First-principles data

r2SCAN meta-GGA run on Ba₂RuFeO₆ (barium ruthenium iron oxide) in Fm3̄m, sulfur-for-oxygen substitution, 1-in-24 replacement (remark: not the ground state; doubtful) finished: ΔE_sub = 3.55 eV
r2SCAN+D3(BJ)-ATM run on La9Al3O2 in P-3m1, F substituting for O, 1 in 4 finished: ΔE_sub = 0.85 eV
SOGGA11 run on C1 N3 Zr4 in P4/mmm, germanium-for-carbon substitution, 1-in-4 replacement finished: ΔE_sub = 4.45 eV
HSE06 hybrid DFT run on Sn₂PtSe₆ (tin platinum selenide) in C2/m, phosphorus-for-selenium substitution (next to 1 Pt and 2 Sn), 1-in-18 replacement (remark: doubtful: it includes the strain energy of another functional's geometry) finished: ΔE_sub = 1.89 eV
r2SCAN+rVV10 run on thoreaulite (Ta₂SnO₆), iron-for-tin substitution, 1-in-4 replacement finished: ΔE_sub = 1.12 eV
r2SCAN+rVV10 run on Ca₂MgO₃ (calcium magnesium oxide) in P3̄m1, phosphorus-for-oxygen substitution (next to 3 Ca and 3 Mg), 1-in-12 replacement finished: ΔE_sub = 7.72 eV
SG4 run on intermetallic Ta₃In in Pm3̄n, silver-for-indium substitution, 1-in-8 replacement finished: ΔE_sub = 0.60 eV
GGA-PBEsol run on NbW₂MoS₈ (niobium tungsten molybdenum sulfide) in Pmm2, tantalum-for-tungsten substitution (site 2 of 2), 1-in-4 replacement (remark: doubtful: it includes the strain energy of another functional's geometry) finished: ΔE_sub = -0.69 eV
r2SCAN+D3(BJ)-ATM run on Sc5Si2Sb in Fmmm, Hf substituting for Sc (9-fold site), 1 in 20 (remark: doubtful: it includes the strain energy of another functional's geometry) finished: ΔE_sub = 0.39 eV
GGA-PBEsol run on intermetallic Ba₄Ca₅ in I4/mmm, strontium-for-barium substitution, 1-in-12 replacement finished: ΔE_sub = -0.03 eV
GGA-PBEsol run on Cs₂VF₄ (cesium vanadium fluoride) in I4/mmm, chlorine-for-fluorine substitution (next to 1 V), 1-in-20 replacement (remark: not the ground state) finished: ΔE_sub = 2.02 eV
r2SCAN+rVV10 run on ordered In₀.₅Ga₀.₅P₀.₅As₀.₅ in P222₁, antimony-for-arsenic substitution, 1-in-8 replacement finished: ΔE_sub = 0.67 eV
GAM run on ordered CdSnAs₁.₅Sb₀.₅ in C2, selenium-for-arsenic substitution (site 1 of 2), 1-in-12 replacement (remark: doubtful: it includes the strain energy of another functional's geometry) finished: ΔE_sub = -0.32 eV
PBEsol+D3 run on ordered Hg₀.₂₅Zn₀.₇₅S₀.₇₅Te₀.₂₅ in P3m1, phosphorus-for-sulfur substitution (next to 3 Hg and 1 Zn), 1-in-12 replacement (remark: doubtful: it includes the strain energy of another functional's geometry) finished: ΔE_sub = 1.18 eV
SOGGA run on titanium disilicide (TiSi₂) in P3₂12, tin-for-silicon substitution, 1-in-18 replacement finished: ΔE_sub = 1.33 eV
HSE06 hybrid DFT run on alpha-triphosphorus pentanitride in C2/c, arsenic-for-nitrogen substitution (site 2 of 3), 1-in-20 replacement finished: ΔE_sub = 3.96 eV
r2SCAN meta-GGA run on C1 La1 O1 in C2/m, phosphorus-for-carbon substitution, 1-in-8 replacement finished: ΔE_sub = 1.32 eV
r2SCAN meta-GGA run on ordered Sn₀.₅Si₁.₅GeC in Pm, bismuth-for-tin substitution (site 1 of 2), 1-in-4 replacement finished: ΔE_sub = 1.75 eV
SOGGA run on intermetallic RuAl₂ in I4/mmm, tantalum-for-ruthenium substitution, 1-in-9 replacement (remark: doubtful) finished: ΔE_sub = 2.93 eV
HSE06 hybrid DFT run on Pd4In3Al in R3, Cd substituting for In, 1 in 12 (remark: doubtful) finished: ΔE_sub = 0.62 eV
r2SCAN+rVV10 run on Ca2Bi2O7 in Imma, Mo substituting for Bi (site 2 of 2), 1 in 8 (remark: doubtful: it includes the strain energy of another functional's geometry) finished: ΔE_sub = -4.60 eV
GGA-PBEsol run on ordered Si₀.₅Sn₀.₅ in Cm, aluminum-for-tin substitution (site 5 of 5), 1-in-15 replacement (remark: doubtful) finished: ΔE_sub = 0.20 eV
GGA-PBEsol run on K₄Ta₃BiO₁₂ (potassium tantalum bismuth oxide) in Im3̄m, niobium-for-tantalum substitution, 1-in-6 replacement finished: ΔE_sub = 0.68 eV
DFT-LDA run on rocksalt gallium(III) nitride in Fm3̄m, bromine-for-nitrogen substitution, 1-in-27 replacement (remark: doubtful: it includes the strain energy of another functional's geometry) finished: ΔE_sub = 4.25 eV